Calculated properties

| crystal | symmetry | functional | bulk modulus B [GPa] | expt. |
|---|---|---|---|---|
| ordered Sn0.5Si0.5O2 | Pmmm | MACE-MPA-0 (machine-learned potential) | 212 | - |
| chalcopyrite LiInTe2 | I-42d | CHGNet 0.3.0 (machine-learned potential) | 32 | - |
| In4GaSb5 | R3m | MACE-MPA-0 (machine-learned potential) | 42 | - |
| Hf3TiCN3 | P4mm | PBE | 254 | - |
| SnSi2CGe2 | Imm2 | LDA | 100 | - |
| ilmenite-type NaNbO3 | - | PBEsol+D3(BJ)-ATM | 90 | NaNbO3 (Pbcm): bulk modulus 157.5 GPa (298 K) |
| CoNiCu | P3m1 | SevenNet-0 (machine-learned potential) | 170 | - |
| ordered In0.5AlGa0.5O3 | R3 | MACE-MPA-0+D3(BJ) (machine-learned potential) | 201 | - |
| ScGa3O6 | R3 | PBE | 186 | - |
| HfCoNiSi2 | I-4m2 | PET-OMat-S (machine-learned potential) | 179 | - |
| ordered Zr0.5Ti0.5GeSi | C2 | PET-MAD-S 1.6 (machine-learned potential) | 111 | - |
| BeSiP2 | R3m | PBEsol | 94 | - |
| ordered YIn0.5Ga0.5AlN3 | P1 | PBE | 146 | - |
| InTe | Fm-3m | PBEsol | 49 | bulk modulus 69.7 GPa (6-coordinate) |
| LiBi | P4/mmm | PBE | 36 | - |
| ordered Si0.5Sn0.375Ge0.125 | Pm | PET-MAD-S 1.6 (machine-learned potential) | 61 | - |
| ordered ZnTe0.25S0.25Se0.5 | Pm | Stillinger-Weber (force field) | 80 | - |
| PtPdSi2 | Pmn21 | MACE-MPA-0 (machine-learned potential) | 165 | - |
| ordered Mg0.5Zn0.5Al2O4 | F-43m | LDA | 210 | - |
| B3 AlP | - | LDA | 87 | bulk modulus 95 GPa |
| ferroelectric LiNbO3 | - | PW91 | 102 | bulk modulus 114.9 GPa (trigonal, single crystal, 293 K, Hill average of single-crystal constants, adiabatic, resonance) |
| HfZr2CN2 | Immm | PET-MAD-S 1.6 (machine-learned potential) | 205 | - |
| Ni2Cu3 | C2/m | EAM (force field) | 155 | - |
| Fe2CoO3 | I4/mmm | PET-OMat-S (machine-learned potential) | 139 | - |